DFT results

With DFT-r2SCAN, we obtain for a (010) slab of V<sub>2</sub>Ru<sub>2</sub>Ga (Cmcm, no. 63) (t<sub>film</sub> = 10.6 Å) a work function of 5.06 eV.

With DFT-PBEsol, we obtain for the (100) surface of MnCo3 (I4/mmm) (8.6 Å film) (remark: doubtful) a work function of 4.71 eV.

Calculations on a (100) slab of YAsO (Imm2, no. 44) (t<sub>film</sub> = 9.8 Å) with DFT (LDA) (remark: doubtful: the cell's symmetry or starting geometry may have kept it from a lower structure) yield a work function of 4.06 eV.

With DFT-r2SCAN, we obtain for a (010) slab of Sc<sub>7</sub>Ge<sub>2</sub>Te<sub>2</sub> (Imm2, no. 44) (t<sub>film</sub> = 13.7 Å) a work function of 3.76 eV.

With DFT (LDA), we obtain for the (10-10) surface of Nb2Co3Sn (P63/mmc) (4.3 Å film) a work function of 4.12 eV.

Calculations on a (101) slab of V<sub>3</sub>CoNi<sub>2</sub> (P4/mmm, no. 123) (t<sub>film</sub> = 9.8 Å) with HISS yield a work function of 4.29 eV.

With DFT-r2SCAN, we obtain for a (110) slab of AgCu<sub>4</sub> (I4/mmm, no. 139) (t<sub>film</sub> = 3.8 Å) a work function of 4.67 eV.

Calculations on a (010) slab of Ca<sub>2</sub>LaIr (Pnma, no. 62) (t<sub>film</sub> = 9.6 Å) with SCAN+rVV10 yield a work function of 2.73 eV.

Calculations on a (110) slab of Fe<sub>4</sub>PdNi<sub>5</sub> (Pmmm, no. 47) (t<sub>film</sub> = 4.1 Å) with DFT (LDA) yield a work function of 4.98 eV.

Calculations on a (100) slab of YRh<sub>2</sub>GaSi (P4/nmm, no. 129) (t<sub>film</sub> = 8.1 Å) with DFT-r2SCAN yield a work function of 4.06 eV.

With r2SCAN+SOC, we obtain for Nb<sub>Ta</sub> (next to 13 Ta and 1 Te) in a sheet of Ta<sub>5</sub>Te<sub>2</sub> (1 of 20 replaced) a work function of 3.79 eV.

Calculations on the (010) surface of Nb5V (C2/m) (20.4 Å film) with DFT-r2SCAN yield a work function of 4.62 eV.

Calculations on the (100) surface of K2PdTe2 (Immm) (12.0 Å film) with SCAN yield a work function of 3.43 eV.

With DFT (LDA), we obtain for a (10-10) film of Ti6CuTe2 (about 12 Å thick (on the ordered crystal's own axes)) (remark: doubtful: the cells may be in different spin or electronic states, so their differences needn't come from the stated change) a work function of 3.48 eV.

With DFT-r2SCAN, we obtain for a (010) slab of double perovskite MgLa<sub>2</sub>RhO<sub>6</sub> (t<sub>film</sub> = 11.2 Å) a work function of 5.11 eV.

Calculations on a (110) slab of HfAu<sub>2</sub>Zn (Fm-3m, no. 225) (t<sub>film</sub> = 9.2 Å) with r2SCAN+SOC yield a work function of 4.59 eV.

With DFT-HSE06, we obtain for a (101) slab of δ′-dititanium nitride (I4<sub>1</sub>/amd, no. 141) (t<sub>film</sub> = 11.2 Å) a work function of 2.72 eV.

Calculations on a (100) slab of Mg<sub>3</sub>Pt<sub>7</sub> (C2/m, no. 12) (t<sub>film</sub> = 6.9 Å) with r2SCAN+D3(BJ) yield a work function of 4.10 eV.

With DFT-PBEsol, we obtain for a (010) slab of Co<sub>2</sub>Hf<sub>3</sub>Ge<sub>4</sub> (C2/m, no. 12) (t<sub>film</sub> = 4.0 Å) a work function of 4.54 eV.

Calculations on a (110) slab of TaFe (Pm-3m, no. 221) (t<sub>film</sub> = 4.3 Å) with DFT (LDA) (remark: doubtful) yield a work function of 4.66 eV.

With HSE03, we obtain for a (010) slab of TiTaMo<sub>2</sub> (Cmcm, no. 63) (t<sub>film</sub> = 8.9 Å) a work function of 4.65 eV.

Calculations on a (101) slab of La<sub>3</sub>Zn<sub>2</sub> (I4/mmm, no. 139) (t<sub>film</sub> = 7.3 Å) with DFT (LDA) yield a work function of 3.24 eV.

Calculations on the (100) surface of Ta2NbGa2 (P4/mbm) (13.7 Å film) with r2SCAN+SOC yield a work function of 4.39 eV.

With r2SCAN+SOC, we obtain for the (001) surface of TiSbTe (Immm) (12.9 Å film) a work function of 4.83 eV.